Computed values

- TaN (P-62m): DFT (r2SCAN) mean Bader charge on tantalum 1.72 e, mean Bader charge on nitrogen -1.72 e
- m-phase HfO₂ (P21/c) containing magnesium at 6.25% and tantalum at 12.5% of all cations, stress-free, one quasi-random Hf26Ta4Mg2O64 cell: r²SCAN+rVV10 Bader charge of Ta (average) 3.02 e, Bader charge of Hf (average) 2.72 e, Bader charge of Mg (average) 1.78 e, Bader charge of O (average) -1.35 e
- ZrO₂ with tantalum on 12.5% of its cation sites and charge-compensating vacancies on 3.12% of its cation sites, in the polar orthorhombic Pca2_1 phase, stress-free, one quasi-random Zr27Ta4O64 cell: r²SCAN+rVV10 Bader charge of Ta (average) 3.04 e, Bader charge of Zr (average) 2.69 e, Bader charge of O (average) -1.32 e
- t-phase Hf₀.₅Zr₀.₅O₂ (P42/nmc) doped with 3.12% Ta (cation-site basis) and 1.56% N (anion-site basis), stress-free, one quasi-random Zr16Hf15TaO63N cell: r²SCAN+rVV10 Bader charge of Ta (average) 2.89 e, Bader charge of Hf (average) 2.74 e, Bader charge of Zr (average) 2.70 e, Bader charge of O (average) -1.36 e, Bader charge of N (average) -1.63 e